Computed values

Task: estimate the r²SCAN result for Li3CuO2 (Ibam) (remark: without LO-TO splitting).
Answer: top optical phonon 618 cm⁻¹

Task: estimate the r²SCAN result for TiWAl6 (P4/mmm).
Answer: volume 15.1 Å³ per atom

Task: estimate the HSE06+D3 result for HgH2PO4 (P-1).
Answer: volume 12.8 Å³ per atom

Task: estimate the r²SCAN result for LiBF4 (lithium tetrafluoroborate) (I-4).
Answer: density 1.77 g/cm³, energy above competing phases 8 meV/atom and cohesive energy 5.04 eV/atom
As measured, LiBF4 (P3121) has a density of 1.967 g/cm³.

Task: estimate the r²SCAN+D4 result for RhPo3 (Pnma).
Answer: resistivity times mean free path, along the worst axis 74.2 10⁻¹⁶ Ω m² and ratio of the highest to the middle plasma frequency 1.9

Task: estimate the phonons alone in r²SCAN, at 300 K result for Nb3Te (Pm-3n).
Answer: mean free path of electrons at 300 K in r2SCAN 4.0 nm

Task: estimate the r²SCAN+rVV10 result for LiBaBiTe (Imm2).
Answer: net moment 0.00 μB per atom

Task: estimate the r²SCAN+rVV10 result for Fr2LiVO4 (Cmc21).
Answer: change of the mean refractive index with pressure 17.95 10⁻³ per GPa, largest stress-optic coefficient 5.75 per TPa, largest acousto-optic figure of merit for longitudinal sound 19.76 10⁻¹⁵ s³/kg and largest Brillouin figure n⁷p²/ρv 199 10⁻⁹ m² s/kg

Q: What does r²SCAN give for BaSrH3 (P-6m2)?
A: The energy of formation is -0.50 eV per atom.

Task: estimate the r²SCAN+rVV10 result for C16 Zr2Rh.
Answer: share of sunlight that a flat surface absorbs 38 %, plasmonic quality −ε1/ε2 at 633 nm 0.02, reflectance at 633 nm 58 %, transmittance of daylight through a film 10 nm thick 19 %, contrast of the reflectance between polarisations at 633 nm 1 points and mean ε2 of the transitions between bands from 800 to 2500 nm 45.2

Q: What does r²SCAN+rVV10, from the Fermi surface give for LuIrH (P4/mmm)?
A: The mean plasma frequency is 5.51 eV.

Task: estimate the r²SCAN result for LaAlSi2 (P-3m1).
Answer: computed band gap 0.00 eV

Task: estimate the r²SCAN result for RbAgTe (P213).
Answer: hole mass in the heaviest direction 1.33 mₑ, density-of-states mass of the holes 6.42 mₑ, holes' distance to the next band at their edge 0.33 eV and holes' least distance to the next band, among the states near their edge 0.00 eV

Q: What does r²SCAN give for Sc(CN2)F (Pmmm)?
A: The computed band gap is 3.05 eV.

Q: What does PBEsol, Reuss's bound at 300 K give for Mo2OsB2 (Pnnm)?
A: The Reuss bulk modulus at 300 K by PBEsol is 330.9 GPa.

Task: estimate the r²SCAN result for NaSbTe2 (Fd-3m) (remark: without LO-TO splitting).
Answer: top optical phonon 160 cm⁻¹